DFT results

When Sn-for-Si substitution at the (110) twin interface in MnP-type NiSi (on a Si site at a distance of 3.3 Å from the grain boundary plane, 1 solute atom per 0.68 nm² of boundary) is calculated with DFT-r2SCAN (remark: not checked against measurements), the solute binding energy relative to a substitutional site in bulk NiSi, negative if bound is 0.07 eV.